(010) monoclinic K₂S₂O₅ surface in P2₁/m, no. 11, film thickness 12.3 Å by HISS => electron affinity 1.70 eV
orthorhombic silicon dichloride in Pnma, no. 62, point defect P_Si, 1 of 8 replaced by r2SCAN+D3(BJ) => lattice constant a 6.355 Å, lattice constant b 4.077 Å, lattice constant c 12.67 Å, mean distance from the doped site to its 2 nearest neighbours 2.022 Å, change in volume per atom -0.554 %
GeSi7 in Pmn21, neutral Ge vacancy, 32-atom cell, Si-rich by rev-vdW-DF2 (remark: doubtful: it includes the strain energy of another functional's geometry) => defect formation energy 2.87 eV
trigonal In₃Pd₂ in P3̄m1, no. 164, point defect Pb_In (6-fold site), 5.56% Pb substitution by r²SCAN => density of states within about 0.4 eV of the Fermi level 0.276 states/eV per atom